H-terminated Si0.5Ge0.5(100)-(2×1) (one H per dimer atom) after addition of 3.3 HF per nm², recoil ejection of GeH2 from the surface, T = 0 K, supercell area 1.22 nm², one trajectory following a 6.368 eV outward normal recoil of the whole GeH2 species, with its Ge atom 3.16 Å deeper than the topmost atom and 2 Ge–Si bonds to the surface by r2SCAN molecular dynamics → mag. moment on the GeH2 (atomic spheres, 13.3 fs) 0.00 μB, mag. moment on the GeH2 (atomic spheres, 28.3 fs) 0.00 μB, mag. moment on the GeH2 (atomic spheres, 46.3 fs) 0.00 μB, mag. moment on the GeH2 (atomic spheres, 74.8 fs) 0.00 μB, mag. moment on the GeH2 (atomic spheres, 141.7 fs) 0.00 μB, mag. moment on the GeH2 (atomic spheres, 222.34 fs) 0.00 μB